| Formula | Space group | Method | ΔH_f [eV atom⁻¹] | measured |
|---|---|---|---|---|
| MgCu4CaO8 | I-4, #82 | r²SCAN | -1.39 | - |
| AgCl5 | R3m | PBE | -0.17 | - |
| Zr2Mo3Ir | P63/mmc | r²SCAN | -0.36 | - |
| RuBaGe4 | I4/mcm, #140 | r²SCAN | -0.32 | - |
| TlHg2PtPd6 | Cmmm, #65 | r²SCAN | -0.18 | - |
| defect pyrochlore RuPbO3 | - | r²SCAN+rVV10 | -1.21 | - |
| NiTl3Cl5 | I4/mcm, #140 | PBE | -0.88 | - |
| KC8Br | Pmmm | r²SCAN+rVV10 | -0.35 | - |
| CoMnP | Pnma, #62 | r²SCAN | -0.64 | - |
| Hf3TeSe2S3 | Cm, #8 | r²SCAN+rVV10 | -1.56 | - |
| MnNi4O5 | R-3m, #166 | HSE06 | -1.56 | - |
| Sc3Li3As4 | R-3m, #166 | r²SCAN | -1.25 | - |
| KLi2Sb | R-3m | r²SCANh | -0.71 | - |
| EuB3O6 | R3, #146 | r²SCAN | -2.75 | - |
| RbTlSe2 | I-4m2 | HSEsol | -0.72 | - |
| NiMn4Fe3O8 | R-3 | PBE+U | -1.69 | - |
| LiBH4 | Cmc21, #36 | PBE | -0.32 | LiBH4 (Pnma): formation enthalpy = -46.37 kcal/mol, or -0.3351 eV/atom (298 K) |
| Sc2TiCrC4 | Immm | PBE | -0.44 | - |
| BiLi2Cs | Fm-3m, #225 | r²SCAN+rVV10 | -0.41 | - |
| HgPtCs2 | Cmcm, #63 | r²SCAN | -0.16 | - |
| FeCr3P4 | P21, #4 | r²SCAN | -0.49 | - |
| FeSiP2O8 | C2/m, #12 | r²SCAN+U | -2.46 | - |
| Ni3Ge | I4/mmm, #139 | r²SCAN | -0.20 | Ni3Ge (Pm-3m): formation enthalpy = -117 kJ/mol |
| Pt2In3 | P-3m1 | r²SCAN | -0.60 | - |